When HfCl4 adsorbed on a full inhibitor layer of butylphosphonic acid (bound by BuPO3H2 → PC4H10O3* + ½ H2; 5.2 per nm²), less one molecule per cell, on pristine cubic TaN(100), distorted (in-plane cell area 1.54 nm²) is calculated with transition-state theory on optB88-vdW//r2SCAN+rVV10 (remark: not checked against measurements; its electronic state is in doubt; the adsorbed precursor has a lower state, perhaps behind a barrier; the ideal slab's distortion is peculiar to this cell; the reference layer relaxed to a lower form; with estimated vibrations), the Arrhenius activation energy of molecular desorption (250 °C) is 0.63 eV, the log10 of the rate constant of molecular desorption in s⁻¹ (150 °C) is 9.0, the log10 of the rate constant of molecular desorption in s⁻¹ (250 °C) is 10.4 and the log10 of the rate constant of molecular desorption in s⁻¹ (350 °C) is 11.4. We ran transition-state theory on optB88-vdW//r2SCAN+rVV10 on H2O adsorbed on a full inhibitor layer of 1,3-dimethylimidazol-2-ylidene (bound by IMe → C5H7N2* + ½ H2; 3.4 per nm²) on clean Cu(111) (in-plane cell area 1.48 nm²) (remark: r2SCAN+rVV10 missed its lab check on layers' densities and losses) and found that its Arrhenius activation energy of molecular desorption (250 °C) is 0.37 eV, its log10 of the rate constant of molecular desorption in s⁻¹ (150 °C) is 10.4, its log10 of the rate constant of molecular desorption in s⁻¹ (250 °C) is 11.3, its log10 of the rate constant of molecular desorption in s⁻¹ (350 °C) is 11.9 and its log10 of the rate constant of molecular desorption in s⁻¹ (450 °C) is 12.2. When MoO2Cl2 adsorbed on a full inhibitor layer of phenylphosphonic acid (bound by PhPO3H2 + OH* → PC6H6O3* + H2O; 3.4 per nm²), less one molecule per cell, on a-SiO2 with an OH site density of 4.1 sites/nm² (in-plane cell area 1.45 nm²) is calculated with transition-state theory on optB88-vdW//r2SCAN+rVV10 (remark: not checked against measurements; one patch of a glass that a learned potential made; the slab has a lower form; with estimated vibrations), the Arrhenius activation energy of molecular desorption (400 °C) is 1.40 eV, the log10 of the rate constant of molecular desorption in s⁻¹ (250 °C) is 4.6, the log10 of the rate constant of molecular desorption in s⁻¹ (400 °C) is 7.6 and the log10 of the rate constant of molecular desorption in s⁻¹ (550 °C) is 9.5. When (cyclopentadienyl)tris(dimethylamido)hafnium adsorbed on a full inhibitor layer of benzenethiol (bound by PhSH → C6H5S* + ½ H2; 1.9 per nm²), less one molecule per cell, on bare Ru(0001) (1.57 nm² cell) is calculated with transition-state theory on rev-vdW-DF2//r2SCAN+rVV10 (remark: not checked against measurements; the inhibitors move aside, over an unknown barrier; with estimated vibrations), the Arrhenius activation energy of molecular desorption (250 °C) is 1.60 eV, the log10 of the rate constant of molecular desorption in s⁻¹ (150 °C) is 4.8, the log10 of the rate constant of molecular desorption in s⁻¹ (250 °C) is 8.5 and the log10 of the rate constant of molecular desorption in s⁻¹ (350 °C) is 10.9. We ran transition-state theory on r2SCAN+rVV10 on MoCl5 adsorbed on a full inhibitor layer of p-toluidine (bound by toluidine → C7H8N* + ½ H2; 5.6 per nm²) on bare TiN(100) (1.78 nm² cell) (remark: not checked against measurements; the adsorbed precursor is ionized, so this holds only at about one per cell; with estimated vibrations) and found that its Arrhenius activation energy of molecular desorption (400 °C) is 1.20 eV, its log10 of the prefactor of molecular desorption in s⁻¹ (400 °C) is 16.8, its log10 of the rate constant of molecular desorption in s⁻¹ (250 °C) is 5.3, its log10 of the rate constant of molecular desorption in s⁻¹ (400 °C) is 7.9 and its log10 of the rate constant of molecular desorption in s⁻¹ (550 °C) is 9.5. We ran transition-state theory on rev-vdW-DF2//r2SCAN+rVV10 on MoO2Cl2 adsorbed on a full inhibitor layer of butanethiol (bound by BuSH + OH* → C4H9S* + H2O; 3.8 per nm²) on hydroxylated monoclinic HfO2(-111), with 2.3 terminal OH and 2.3 bridging OH per nm² (1.31 nm² cell) (remark: not checked against measurements; with estimated vibrations) and found that its Arrhenius activation energy of molecular desorption (400 °C) is 0.75 eV, its log10 of the rate constant of molecular desorption in s⁻¹ (250 °C) is 9.8, its log10 of the rate constant of molecular desorption in s⁻¹ (400 °C) is 11.4 and its log10 of the rate constant of molecular desorption in s⁻¹ (550 °C) is 12.4. We ran transition-state theory on optB88-vdW//r2SCAN+rVV10 on MoO2Br2 adsorbed on a full inhibitor layer of bis(dimethylamino)dimethylsilane (bound by SiMe2(NMe2)2 → SiC4H12N* + C2H6N*; 1.3 per nm²) on clean W(110) (in-plane cell area 1.48 nm²) (remark: not checked against measurements; with estimated vibrations) and found that its Arrhenius activation energy of molecular desorption (400 °C) is 0.97 eV, its log10 of the rate constant of molecular desorption in s⁻¹ (250 °C) is 9.8, its log10 of the rate constant of molecular desorption in s⁻¹ (400 °C) is 11.9 and its log10 of the rate constant of molecular desorption in s⁻¹ (550 °C) is 13.2.